r2SCAN+rVV10 on rescaled PBEsol geometries gives the step along [1-11] on the (110) surface of MoSi2 (C11b structure, unreconstructed, one layer high, from the vicinal (4 3 -1) surface with terraces 13.7 Å wide, second lowest-energy edge termination in PBEsol at midway chemical potentials, whose least coordinated atom is Si with 5 neighbours, with 1 more Si atom per period than the crystal and its terraces would have) (remark: such dipoles came out smaller than the few measured ones) a step dipole moment per period (positive if it lowers the work function) of -0.700 D.

LAK + Boltzmann transport with a constant relaxation time gives cubic Ge4Na3Pt4 in I-43m, no. 217 (cell and coordinates from the r²SCAN meta-GGA) (remark: the same calculation in r2SCAN missed its lab check on Hall coefficients for a constant mean free path) an ordinary weak-field Hall coefficient at 295 K (negative if electron-like) of 2.24 ×10⁻¹⁰ m³/C.